| compound | symmetry | case | method | result |
|---|---|---|---|---|
| SrPd3P | Pm | Se substituting for P, 1 in 6 | DFT (r2SCAN) | unit-cell parameter a 4.477 Å; unit-cell parameter b 4.425 Å; cell length c 4.855 Å; mean distance between the dopant and its 6 nearest neighbours 2.504 Å; volume change per atom 1.754 % |
| trigonal ordered Hf2BiAs0.5P0.5 | P-3m1, No. 164 | neutral Hf self-interstitial, 32 atoms per supercell | LAK | N(E) within ~0.4 eV of EF 0.331 states/eV per atom |